Calculated properties

Q: What does LDA give for trigonal CS₂ [#164]?
A: The density of states within about 0.2 eV of the Fermi energy is 0.371 states/eV per atom, the mean magnitude of the group velocity on the Fermi surface is 7.325 10⁵ m/s and the relative energy E_rel (reference: Cmce structure) is 864.0 meV/atom.

Task: estimate the r2SCAN+rVV10 result for rhombohedral AuGaSTe [#160] (constrained to the InGaSTe lattice).
Answer: density of states within about 0.2 eV of the Fermi energy 0.461 states/eV per atom and mean magnitude of the group velocity on the Fermi surface 4.623 10⁵ m/s